Relaxed structures from a DFT study of the Ga vacancy at the P core of the Lomer edge dislocation in GaP (F-43m)

They can include metastable forms and reference structures, such as a clean host or a free molecule. Learned potentials proposed many of the starting structures, and made any amorphous part.

The defect in the dipole's cell (Ga279P280, charge +1), relaxed in r2SCAN:
559
Lattice="19.1433 -19.3605 -1.9294 19.1434 19.3605 1.9258 0 0 15.4207" pbc="T T T"
Ga 19.159 -17.304 -0.003
P 17.344 -15.875 -0.004
P 21.178 -15.923 -0.003
Ga 19.655 -11.778 -0.004
Ga 23.494 -11.806 -0.004
Ga 15.9 -11.692 -0.008
Ga 12.137 -11.529 -0.007
P 25.494 -10.453 -0.005
P 17.811 -10.352 -0.004
P 21.592 -10.39 -0.004
P 10.211 -10.259 0.003
P 14.067 -10.283 -0.004
Ga 8.299 -6.416 0.004
Ga 12.12 -6.419 0.002
Ga 15.867 -6.322 -0.001
Ga 19.587 -6.23 -0.003
Ga 23.451 -6.203 -0.004
Ga 27.392 -6.116 -0.007
Ga 31.346 -6.128 -0.007
P 10.21 -5.163 0.002
P 6.464 -5.027 0.003
P 13.956 -5.03 0.001
P 17.653 -4.849 -0.001
P 21.464 -4.83 -0.002
P 25.362 -4.753 -0.004
P 33.366 -4.775 -0.008
P 29.371 -4.648 -0.011
Ga 9.001 -1.192 0.001
Ga 11.421 -1.194 0.004
Ga 5.337 -0.793 0.002
Ga 15.086 -0.796 0.001
Ga 1.496 -0.718 0
Ga 18.934 -0.721 0.002
Ga 22.796 -0.674 0.005
Ga 26.536 -0.659 -0.002
Ga 35.927 -0.679 -0.007
Ga 31.966 -0.477 -0.022
Ga 30.933 2.419 1.73
P 27.641 2.498 1.827
P 18.783 -18.652 1.924
Ga 21.394 -14.556 1.924
Ga 17.577 -14.517 1.921
P 23.405 -13.202 1.924
P 19.537 -13.146 1.923
P 15.81 -13.026 1.912
Ga 10.21 -8.966 1.932
Ga 14.062 -8.985 1.923
Ga 17.818 -9.01 1.923
Ga 21.598 -8.999 1.923
Ga 25.488 -9.021 1.921
P 8.277 -7.709 1.932
P 12.143 -7.711 1.929
P 15.941 -7.64 1.925
P 19.685 -7.599 1.924
P 23.533 -7.607 1.922
P 27.423 -7.555 1.919
Ga 10.21 -3.884 1.931
Ga 6.582 -3.719 1.932
Ga 13.837 -3.723 1.93
Ga 17.457 -3.493 1.927
Ga 21.271 -3.458 1.925
Ga 33.505 -3.374 1.919
Ga 25.216 -3.349 1.917
Ga 29.445 -3.208 1.901
P 8.455 -2.431 1.929
P 11.966 -2.432 1.931
P 4.925 -2.132 1.929
P 15.494 -2.133 1.928
P 19.276 -2.069 1.928
P 23.13 -2.026 1.929
P 35.58 -2.04 1.919
P 27.172 -1.863 1.911
P 31.6 -1.913 1.886
Ga 7.859 1.83 1.929
Ga 12.557 1.829 1.928
Ga 3.884 2.012 1.929
Ga 16.534 2.009 1.929
Ga 20.405 2.058 1.935
Ga 34.501 2.114 1.907
P 10.21 2.985 1.927
P 5.99 3.33 1.927
P 14.43 3.327 1.928
P 18.387 3.437 1.93
P 22.221 3.498 1.937
P 32.847 3.711 1.898
P 29.23 3.969 1.92
Ga 8.271 7.416 1.925
Ga 12.149 7.415 1.925
Ga 16.067 7.552 1.927
Ga 19.903 7.585 1.93
Ga 23.651 7.692 1.939
Ga 27.412 7.865 1.939
P 10.21 8.885 1.924
P 14.07 8.902 1.925
P 17.969 8.966 1.927
P 21.74 9.018 1.931
P 25.48 9.099 1.933
Ga 23.693 13.048 1.931
Ga 16.123 13.146 1.925
Ga 19.975 13.134 1.928
P 18.102 14.528 1.926
P 21.908 14.516 1.928
Ga 24.199 2.135 1.961
P 25.853 3.753 2.034
P 17.361 -15.877 3.849
Ga 19.654 -11.778 3.85
Ga 15.897 -11.694 3.84
Ga 12.13 -11.544 3.833
P 25.493 -10.453 3.849
P 17.809 -10.354 3.847
P 21.592 -10.389 3.85
P 14.061 -10.291 3.842
Ga 23.452 -6.199 3.845
Ga 27.392 -6.114 3.841
Ga 31.337 -6.122 3.846
P 33.361 -4.774 3.845
P 25.365 -4.75 3.842
P 29.363 -4.637 3.836
Ga 35.865 -0.675 3.845
Ga 31.902 -0.586 3.827
Ga 26.74 -0.521 3.83
P 34.027 0.779 3.842
P 30.417 1.303 3.798
P 28.175 1.39 3.789
Ga 33.019 5.045 3.818
Ga 29.312 5.315 3.831
P 31.251 6.519 3.823
Ga 19.169 -17.307 3.851
P 21.183 -15.923 3.852
Ga 23.493 -11.806 3.85
P 10.214 -10.26 3.859
Ga 8.299 -6.419 3.861
Ga 12.12 -6.421 3.858
Ga 15.867 -6.324 3.854
Ga 19.587 -6.231 3.852
P 10.21 -5.165 3.858
P 6.465 -5.029 3.859
P 13.956 -5.032 3.857
P 17.652 -4.851 3.854
P 21.464 -4.829 3.852
Ga 8.997 -1.192 3.857
Ga 11.418 -1.193 3.858
Ga 5.325 -0.793 3.857
Ga 15.082 -0.796 3.856
Ga 1.469 -0.717 3.854
Ga 18.929 -0.72 3.857
Ga 22.798 -0.673 3.861
P 7.427 0.513 3.856
P 12.986 0.513 3.856
P 3.519 0.663 3.856
P 16.888 0.663 3.856
P 20.756 0.71 3.861
P 24.624 0.789 3.868
Ga 10.208 4.451 3.854
Ga 6.151 4.714 3.854
Ga 14.262 4.711 3.854
Ga 18.158 4.804 3.857
Ga 21.967 4.855 3.869
Ga 25.658 5.132 3.931
P 8.248 5.971 3.853
P 12.168 5.97 3.853
P 16.152 6.155 3.854
P 20.012 6.218 3.858
P 23.711 6.368 3.866
P 27.424 6.581 3.866
Ga 10.214 10.329 3.85
Ga 14.081 10.333 3.853
Ga 17.966 10.357 3.855
Ga 21.739 10.361 3.86
Ga 25.493 10.393 3.863
P 16.036 11.742 3.853
P 23.614 11.732 3.859
P 12.148 11.798 3.85
P 19.874 11.764 3.856
Ga 18.29 15.9 3.855
Ga 22.103 15.873 3.857
P 20.286 17.291 3.853
P 27.16 -1.888 5.749
Ga 30.988 2.562 5.74
P 18.792 -18.652 5.779
Ga 21.399 -14.556 5.779
Ga 17.586 -14.517 5.777
P 23.408 -13.201 5.779
P 19.544 -13.144 5.779
P 15.833 -13.009 5.775
Ga 10.214 -8.972 5.79
Ga 14.059 -8.994 5.775
Ga 17.816 -9.014 5.778
Ga 21.599 -8.997 5.776
Ga 25.488 -9.019 5.775
Ga 29.354 -9.029 5.775
P 8.279 -7.713 5.788
P 12.145 -7.714 5.786
P 15.938 -7.646 5.779
P 19.683 -7.601 5.778
P 23.533 -7.604 5.773
P 27.421 -7.552 5.771
Ga 10.209 -3.886 5.786
Ga 6.58 -3.72 5.787
Ga 13.836 -3.723 5.784
Ga 17.456 -3.494 5.783
Ga 21.275 -3.457 5.781
Ga 33.491 -3.375 5.77
Ga 25.228 -3.35 5.766
Ga 29.374 -3.212 5.767
P 8.454 -2.432 5.785
P 11.964 -2.433 5.785
P 4.921 -2.132 5.785
P 15.493 -2.133 5.783
P 19.275 -2.071 5.783
P 23.134 -2.032 5.781
P 35.564 -2.037 5.775
P 31.557 -1.925 5.768
Ga 7.858 1.83 5.783
Ga 12.549 1.829 5.783
Ga 3.886 2.01 5.782
Ga 16.518 2.009 5.784
Ga 20.371 2.057 5.789
Ga 24.15 2.124 5.798
Ga 34.525 2.106 5.769
Ga 27.687 2.618 5.784
P 10.206 2.985 5.782
P 5.99 3.33 5.782
P 14.42 3.328 5.783
P 18.364 3.438 5.785
P 22.176 3.491 5.791
P 25.733 3.778 5.822
P 32.934 3.752 5.765
P 29.356 4.127 5.79
Ga 8.27 7.417 5.78
Ga 12.147 7.416 5.78
Ga 16.065 7.552 5.782
Ga 19.901 7.588 5.786
Ga 23.649 7.695 5.798
Ga 27.421 7.86 5.8
P 10.209 8.886 5.779
P 14.068 8.902 5.78
P 17.966 8.967 5.783
P 21.737 9.021 5.789
P 25.484 9.094 5.788
Ga 23.693 13.046 5.788
Ga 16.12 13.146 5.78
Ga 19.974 13.133 5.784
P 18.1 14.526 5.782
P 21.907 14.514 5.785
Ga 19.177 -17.306 7.707
P 17.371 -15.875 7.706
P 21.189 -15.922 7.707
Ga 19.66 -11.774 7.706
Ga 23.496 -11.803 7.706
Ga 15.905 -11.692 7.711
Ga 12.149 -11.521 7.716
P 17.815 -10.351 7.709
P 21.596 -10.385 7.706
P 25.495 -10.449 7.705
P 10.213 -10.266 7.719
P 14.077 -10.276 7.714
Ga 8.299 -6.421 7.716
Ga 12.121 -6.423 7.714
Ga 15.862 -6.331 7.71
Ga 19.585 -6.232 7.707
Ga 23.451 -6.201 7.701
Ga 27.384 -6.119 7.701
Ga 31.331 -6.124 7.701
P 10.21 -5.167 7.713
P 6.464 -5.03 7.714
P 13.955 -5.032 7.712
P 17.648 -4.855 7.709
P 21.461 -4.832 7.707
P 25.359 -4.756 7.694
P 33.355 -4.773 7.699
P 29.354 -4.646 7.696
Ga 8.997 -1.192 7.712
Ga 11.417 -1.193 7.711
Ga 5.327 -0.793 7.711
Ga 15.082 -0.796 7.71
Ga 1.475 -0.718 7.71
Ga 18.931 -0.721 7.71
Ga 22.813 -0.672 7.709
Ga 35.88 -0.677 7.704
Ga 26.769 -0.576 7.698
Ga 31.936 -0.58 7.697
P 7.427 0.513 7.711
P 12.986 0.513 7.71
P 3.523 0.663 7.71
P 16.887 0.662 7.71
P 20.757 0.708 7.711
P 24.644 0.782 7.709
P 34.052 0.778 7.701
P 28.238 1.279 7.667
P 30.474 1.287 7.683
Ga 10.206 4.451 7.709
Ga 6.153 4.714 7.709
Ga 14.258 4.712 7.71
Ga 18.153 4.806 7.712
Ga 21.963 4.856 7.716
Ga 25.65 5.104 7.744
Ga 33.043 5.075 7.696
Ga 29.355 5.373 7.722
P 8.248 5.972 7.708
P 12.166 5.971 7.709
P 16.148 6.156 7.71
P 20.008 6.219 7.713
P 23.713 6.366 7.724
P 27.418 6.568 7.722
P 31.289 6.563 7.708
Ga 14.078 10.335 7.707
Ga 17.964 10.357 7.711
Ga 21.738 10.363 7.716
Ga 25.496 10.387 7.719
P 16.034 11.742 7.708
P 23.617 11.728 7.715
P 12.144 11.801 7.703
P 19.872 11.765 7.713
Ga 18.281 15.903 7.707
Ga 22.098 15.874 7.711
P 20.278 17.292 7.708
P 18.799 -18.652 9.634
Ga 21.403 -14.554 9.634
Ga 17.592 -14.514 9.634
P 23.411 -13.199 9.633
P 19.548 -13.141 9.633
P 15.827 -13.019 9.639
Ga 10.212 -8.972 9.646
Ga 14.059 -8.991 9.649
Ga 17.819 -9.01 9.637
Ga 21.601 -8.995 9.635
Ga 25.488 -9.018 9.634
Ga 29.354 -9.029 9.633
P 8.278 -7.713 9.645
P 12.143 -7.713 9.643
P 15.939 -7.644 9.643
P 19.685 -7.598 9.637
P 23.535 -7.601 9.634
P 27.421 -7.551 9.633
Ga 10.209 -3.884 9.639
Ga 6.58 -3.719 9.64
Ga 13.836 -3.722 9.639
Ga 17.456 -3.494 9.636
Ga 21.273 -3.459 9.634
Ga 25.219 -3.369 9.626
Ga 33.496 -3.381 9.628
Ga 29.377 -3.223 9.628
P 8.454 -2.432 9.639
P 11.964 -2.432 9.639
P 4.923 -2.132 9.639
P 15.493 -2.133 9.637
P 19.275 -2.072 9.636
P 23.133 -2.036 9.633
P 35.569 -2.038 9.631
P 27.15 -1.925 9.626
P 31.566 -1.933 9.621
Ga 7.86 1.83 9.638
Ga 12.55 1.829 9.637
Ga 3.891 2.01 9.637
Ga 16.519 2.009 9.637
Ga 20.374 2.056 9.636
Ga 24.156 2.121 9.626
Ga 34.537 2.107 9.632
Ga 27.706 2.571 9.584
Ga 31.01 2.561 9.623
P 10.207 2.985 9.637
P 5.993 3.33 9.637
P 14.42 3.328 9.637
P 18.366 3.437 9.638
P 22.181 3.489 9.639
P 32.949 3.757 9.626
P 29.358 4.108 9.639
Ga 8.27 7.419 9.635
Ga 12.146 7.417 9.636
Ga 16.063 7.553 9.637
Ga 19.899 7.586 9.64
Ga 23.646 7.697 9.645
P 10.208 8.888 9.634
P 14.067 8.904 9.635
P 17.966 8.967 9.638
P 21.735 9.022 9.645
P 25.487 9.09 9.648
Ga 23.691 13.047 9.641
Ga 16.117 13.147 9.633
Ga 19.973 13.133 9.641
P 18.097 14.528 9.636
P 21.906 14.515 9.639
P 25.756 3.758 9.656
Ga 27.419 7.847 9.652
Ga 26.733 -0.583 11.547
P 24.636 0.78 11.549
P 28.268 1.232 11.504
Ga 19.183 -17.304 11.561
P 17.378 -15.872 11.558
P 21.194 -15.921 11.561
Ga 19.656 -11.777 11.563
Ga 23.494 -11.805 11.562
Ga 15.9 -11.693 11.565
Ga 12.127 -11.55 11.59
P 25.494 -10.452 11.561
P 17.811 -10.352 11.564
P 21.593 -10.388 11.562
P 10.21 -10.267 11.574
P 14.058 -10.295 11.577
Ga 8.299 -6.416 11.569
Ga 12.12 -6.419 11.568
Ga 15.868 -6.321 11.566
Ga 19.588 -6.229 11.564
Ga 23.452 -6.2 11.567
Ga 27.392 -6.115 11.564
Ga 31.339 -6.124 11.559
P 10.21 -5.163 11.568
P 6.464 -5.027 11.568
P 13.956 -5.03 11.567
P 17.653 -4.848 11.565
P 21.465 -4.827 11.565
P 25.365 -4.751 11.565
P 33.364 -4.777 11.557
P 29.364 -4.64 11.564
Ga 8.998 -1.192 11.567
Ga 11.419 -1.193 11.567
Ga 5.331 -0.793 11.567
Ga 15.082 -0.796 11.565
Ga 1.48 -0.718 11.566
Ga 18.93 -0.722 11.563
Ga 22.804 -0.677 11.557
Ga 35.887 -0.677 11.56
Ga 31.946 -0.596 11.554
P 7.43 0.513 11.566
P 12.987 0.513 11.565
P 3.527 0.664 11.566
P 16.888 0.663 11.564
P 20.756 0.709 11.563
P 34.06 0.778 11.559
P 30.498 1.282 11.554
Ga 10.208 4.452 11.564
Ga 6.155 4.715 11.564
Ga 14.26 4.712 11.565
Ga 18.154 4.805 11.565
Ga 21.963 4.849 11.564
Ga 33.04 5.05 11.575
Ga 25.644 5.112 11.561
Ga 29.366 5.345 11.578
P 8.25 5.973 11.563
P 12.167 5.971 11.563
P 16.149 6.156 11.565
P 20.01 6.216 11.567
P 23.707 6.366 11.575
P 31.293 6.549 11.571
P 27.43 6.55 11.581
Ga 14.079 10.335 11.562
Ga 17.966 10.357 11.565
Ga 21.743 10.356 11.576
Ga 25.493 10.39 11.571
P 16.035 11.742 11.561
P 23.615 11.73 11.57
P 12.145 11.801 11.56
P 19.876 11.76 11.569
Ga 18.284 15.903 11.563
Ga 22.1 15.874 11.566
P 20.281 17.292 11.564
Ga 27.673 2.757 13.13
P 18.821 -18.652 13.489
Ga 21.396 -14.556 13.491
Ga 17.58 -14.517 13.489
P 23.407 -13.202 13.49
P 19.54 -13.145 13.49
P 15.815 -13.022 13.489
Ga 10.209 -8.966 13.497
Ga 14.063 -8.983 13.493
Ga 17.818 -9.01 13.491
Ga 21.599 -8.999 13.49
Ga 25.488 -9.021 13.489
P 8.276 -7.707 13.497
P 12.143 -7.711 13.495
P 15.941 -7.639 13.493
P 19.685 -7.599 13.491
P 23.533 -7.607 13.49
P 27.423 -7.555 13.488
Ga 10.21 -3.883 13.495
Ga 6.583 -3.719 13.496
Ga 13.837 -3.721 13.495
Ga 17.458 -3.491 13.493
Ga 21.274 -3.456 13.493
Ga 25.218 -3.353 13.495
Ga 33.51 -3.379 13.484
Ga 29.449 -3.208 13.495
P 8.456 -2.43 13.495
P 11.966 -2.431 13.495
P 4.926 -2.131 13.495
P 15.495 -2.132 13.493
P 19.278 -2.067 13.493
P 23.134 -2.023 13.495
P 35.584 -2.04 13.487
P 27.175 -1.871 13.497
P 31.61 -1.919 13.498
Ga 7.863 1.83 13.493
Ga 12.552 1.829 13.493
Ga 3.895 2.011 13.492
Ga 16.521 2.008 13.492
Ga 20.371 2.055 13.488
Ga 24.141 2.105 13.458
Ga 34.548 2.113 13.493
P 10.21 2.985 13.492
P 5.996 3.331 13.492
P 14.423 3.328 13.493
P 18.367 3.437 13.493
P 22.18 3.487 13.494
P 32.911 3.713 13.49
P 25.714 3.773 13.517
P 29.419 4.065 13.519
Ga 8.271 7.418 13.491
Ga 12.149 7.416 13.491
Ga 16.068 7.552 13.493
Ga 19.905 7.584 13.495
Ga 23.663 7.676 13.515
Ga 27.414 7.854 13.493
P 10.21 8.886 13.49
P 14.07 8.902 13.49
P 17.97 8.966 13.493
P 21.749 9.008 13.505
P 25.483 9.093 13.501
Ga 23.692 13.049 13.496
Ga 16.122 13.145 13.488
Ga 19.975 13.133 13.493
P 18.101 14.526 13.489
P 21.907 14.516 13.493
Ga 31.007 2.412 13.609
P 7.434 0.514 15.421
P 12.99 0.513 15.421
P 3.536 0.665 15.421
P 16.893 0.663 15.421
P 20.761 0.717 15.422
P 24.63 0.822 15.422
P 34.122 0.765 15.408
P 30.27 1.082 15.365
Ga 10.209 4.451 15.42
Ga 6.153 4.714 15.42
Ga 14.264 4.711 15.421
Ga 18.162 4.802 15.423
Ga 21.972 4.847 15.426
Ga 33.033 5.041 15.408
Ga 29.294 5.312 15.439
P 8.249 5.971 15.419
P 12.17 5.97 15.419
P 16.155 6.154 15.421
P 20.019 6.214 15.423
P 31.248 6.502 15.443
P 27.414 6.576 15.432
Ga 10.214 10.329 15.418
Ga 14.082 10.333 15.417
Ga 17.967 10.357 15.42
Ga 21.74 10.36 15.425
Ga 25.494 10.394 15.425
P 16.037 11.742 15.418
P 23.615 11.732 15.423
P 12.149 11.798 15.415
P 19.875 11.764 15.421
Ga 18.293 15.9 15.416
Ga 22.104 15.873 15.421
P 20.288 17.292 15.42
Ga 25.692 5.079 15.472
P 23.739 6.334 15.45
